Computed values

r2SCAN+rVV10 run on CsK2Bi2Br9 (P321, trigonal) finished: E_form = -1.33 eV/atom
r2SCAN+U shifted to the HSE06 gap run on Mn(VO)2(PO4)2 (P21/c, monoclinic) finished: refractive index in the long-wavelength limit = 1.94, ε∞ = 3.75, index of refraction n for 589 nm light = 2.01, birefringence Δn at long wavelengths = 0.281, birefringence value (Δn) at λ = 589 nm = 0.354, Vd = 15
DFT (r2SCAN) run on PdSnAs (P21/c, monoclinic) finished: Pd-4d N(EF) per eV per Pd atom = 0.10, Sn-5s N(EF) per eV per Sn atom = 0.038, Sn-5p N(EF) per eV per Sn atom = 0.12, As-4s N(EF) per eV per As atom = 0.018, As-4p N(EF) per eV per As atom = 0.21
hybrid DFT (HSE06) run on BaAl4As2O12 (I4/m, tetragonal) finished: theoretical energy gap = 5.92 eV
DFT (r2SCAN) run on SrMnHfN3 (P21/m, monoclinic) finished: Weiss constant θ = -1620 K
hybrid DFT (HSE06) run on Ag2MnGaS4 (I-4, tetragonal) finished: theoretical bandgap Eg for a single spin orientation = 3.33 eV
r2SCAN+rVV10 run on SeF (P1, triclinic) finished: hole effective mass at 3° from the a axis = 0.44 m_0, hole effective mass mh* at 12° from the b* axis = 2.7 m_0, effective mass of holes at 4° to the ab-plane normal = 32 m_0
r2SCAN+rVV10 shifted to the HSE06 gap run on Rb3Sc3ZrSe8 (R-3m) finished: theoretical absorption onset relative to the band gap = 0.21 eV, direct absorption edge (α = 10 μm⁻¹) = 2.75 eV, direct absorption coefficient at 589 nm = 1.4 per μm, photovoltaic efficiency limit of a 0.5 μm film from direct optical transitions = 18.9 %
r2SCAN+rVV10 run on La4GeAs2Se (P2/m, monoclinic) finished: volume-specific absorption cross-section σ_abs/V of a small sphere in H₂O (400–700 nm) = 13 μm²/μm³, volume-specific absorption cross-section σ_abs/V of a small sphere in H₂O (700–1350 nm) = 7.5 μm²/μm³
r2SCAN+rVV10 run on C24H34O14 (P-1) finished: density of states effective mass for electrons = 4.2 m_0, CB effective density of states at 300 K = 2.2e+20 cm^-3, energy separation to the next conduction band = 0.06 eV, hole eff. mass = 34 m_0, density of states effective mass of holes = 13 m_0, effective valence band density of states (300 K) = 1.1e+21 cm^-3
DFT (r2SCAN) run on ScPtCu (Cmcm, orthorhombic) finished: per-atom electron population of the occupied Sc(3d) states = 1.9, normalized first moment of the occupied Sc 3d projected density of states about EF = -2.95 eV, per-atom electron population of the occupied Pt(5d) states = 9.0, normalized first moment of the occupied Pt 5d projected density of states about EF = -3.77 eV, per-atom electron population of the occupied Cu(3d) states = 9.7, normalized first moment of the occupied Cu 3d projected density of states about EF = -3.05 eV
r2SCAN+rVV10 run on Sn3TeSeS (P21/m, monoclinic) finished: E_form = -0.39 eV/atom
DFT (r2SCAN) run on YRuRh2B (P4/mmm, tetragonal) finished: imaginary dielectric function ε2 (interband only) at 0.5 eV = 29, imaginary dielectric function ε2 (interband only) at 0.75 eV = 29, imaginary dielectric function ε2 (interband only) at 1 eV = 30, imaginary dielectric function ε2 (interband only) at 1.25 eV = 21, imaginary dielectric function ε2 (interband only) at 1.5 eV = 14, imaginary dielectric function ε2 (interband only) at 2 eV = 18
r2SCAN+rVV10 shifted to the HSE06 gap run on TlPbInCl6 (P312, trigonal) finished: index of refraction at 589 nm for light polarized perpendicular to the c-axis = 1.96, refractive index along the c axis at 589 nm = 1.91
DFT (r2SCAN) run on Ba3Ag4Ga4 (Immm, orthorhombic) finished: spectral extent of optical hyperbolicity = 0.00 eV, absorptive part ε2 of the interband dielectric function averaged from 800 to 2500 nm = 41
DFT (r2SCAN) run on Mg4PtZn3 (P4/mmm, tetragonal) finished: real part of the dielectric function at 633 nm = -28, ε″(633 nm) = 15